1. Cd3Br2 (#164): r2SCAN+rVV10 theoretical density 5.31 g/cm3, E_hull (compound itself excluded from the hull) 207 meV atom⁻¹, cohesive energy 1.80 eV per atom
2. B1 YbTe, non-spin-polarized: r2SCAN+rVV10 formation energy -1.8 eV per atom
3. SrGa2B2O7 (Cmcm): PBEsol, fully quasi-harmonic full-QHA αV/3 at 300 K (PBEsol) 8.2 10⁻⁶/K
4. Si(NH)(O)–O–Si dimer terminated by HO (left) and CCH (right) under +0.5% strain: VASP (PBE, half hole) shift of the oxygen 1s core level 0.67 eV, Si 2p core-level shift of the right atom 1.46 eV
5. RhSn (P213), (110) surface: r2SCAN work function Φ 4.7 eV
6. Au3Ag4Pd2 (#12): r2SCAN+rVV10 theoretical density 13.86 g/cm3, E_hull (compound itself excluded from the hull) 12 meV atom⁻¹, cohesive energy 3.77 eV per atom, electronic DOS g(EF) 0.29 per eV per atom
7. NiAs-type FeSb: r2SCAN maximum atomic magnetic moment μ_max 2.51 μ_B, Js 0.00 T, absolute spin polarisation at the Fermi level 0.0 %, energy of the lowest non-ferromagnetic order relative to the ferromagnetic state -135 meV per magnetic atom
8. Cs2Cu2TiSe4 (P42/mcm): r2SCAN theoretical density 5.05 g/cm3, E_hull (compound itself excluded from the hull) -54 meV atom⁻¹, cohesive energy 3.80 eV per atom
9. Si: the Si(001) surface with 1 Ge and 2 Si added, structure 4d9f92: r2SCAN energy relative to the starting structure -0.41 eV
10. Al2TeO6 (#70): r2SCAN+rVV10 computed bandgap 3.4 eV
11. NiPrAs2 (#129): r2SCAN (remark: 4f moments left out) total magnetic moment per atom 0.0 μ_B/atom
12. ReO5P (#85): r2SCAN theoretical density 6.00 g/cm3, E_hull (compound itself excluded from the hull) 148 meV atom⁻¹, cohesive energy 5.45 eV per atom
13. Ba2FeTiO6 (P4/mmm): r2SCAN+U maximum atomic magnetic moment μ_max 3.61 μ_B, Js 0.37 T, absolute spin polarisation at the Fermi level 91 %, energy of the lowest non-ferromagnetic order relative to the ferromagnetic state 39 meV per magnetic atom
14. Al2MgAs2 (#166): r2SCAN formation energy -0.5 eV per atom
15. tetragonal BaO2 (I4/mmm): r2SCAN theoretical density 5.65 g/cm3, E_hull (compound itself excluded from the hull) -208 meV atom⁻¹, cohesive energy 4.66 eV per atom; vs measured: density = 5.43 g/cm³ (tetragonal)
16. CdNa2Br2F2 (1 1 2) (#139): HSE06, with the vacuum from r2SCAN+rVV10 IP_HSE06 7.64 eV, EA (HSE06) 3.27 eV
17. TiYO2N (#9): r2SCAN compression modulus 149 GPa
18. Pd/Co3/Re2 at −1.5% strain: PBEsol energy cost of straining the magnet and cap 1.90 J m-2
19. Mg2Cu3Zn (R-3m): r2SCAN total magnetic moment per atom 0.0 μ_B/atom
20. TiPbO3 (#148), Al incorporated on the Ti sublattice: a hydrogen-like model (on r2SCAN+rVV10's band mass) acceptor level position above Ev 0.02 eV, energy separation between the deepest defect level and the nearest band edge 0.02 eV
21. PbCuY (10-12) (#186): r2SCAN r2SCAN molecular adsorption energy of CH4 -0.24 eV
22. WSe3Cl (P-1): r2SCAN+rVV10 total magnetic moment per atom 0.0 μ_B/atom
23. DyCaSi (1 0 2) (#62): r2SCAN γ_surf 0.9 J m-2
24. ZrHfGe2 (#38): r2SCAN mean atomic volume 18 Å^3/atom
25. AlInMgO4 (#12): r2SCAN theoretical density 4.92 g/cm3, E_hull (compound itself excluded from the hull) 27 meV atom⁻¹, cohesive energy 5.41 eV per atom
26. Al2ScLuO6 (#31): r2SCAN formation energy -3.6 eV per atom
27. KC2 (#194): r2SCAN+rVV10 mean atomic volume 24 Å^3/atom
28. W4ScN6 (0001) (#162): RPBE E_ads(O) from RPBE 1.17 eV
29. hole polaron in corundum Ga2O3 strained by +1% and +3%: our DFT code (PBEsol with a tuned U) energy lowering from the delocalized to the self-trapped state 0.746 eV, hopping energy barrier ΔE_hop 0.498 eV, optical trap depth E_opt 2.59 eV
30. polar HfO2 with an O3c vacancy next to Sr (Δμ(O) = −2 eV): our DFT code (r2SCAN, Freysoldt) thermodynamic trap depth for the first electron 1.47 eV, relaxation energy (1st e⁻) 1.03 eV, U value of the defect 0.654 eV, binding energy Eb 2.52 eV
31. GaCuCl4 (#112): r2SCAN ε∞ (r2SCAN) 3.17
32. ZnIr3 (#166): r2SCAN mean atomic volume 14 Å^3/atom